Computed values

At the r²SCAN+rVV10 level, rhombohedral Ba3P (space group R-3m) shows a P-site V_zz of 1.11 ×10²¹ V/m² and a η_Q(P) of 0.00.

At the r2SCAN level, tetragonal Fe8Ni (space group I4/mmm) shows a density of states at the Fermi energy of 0.41 per eV per atom.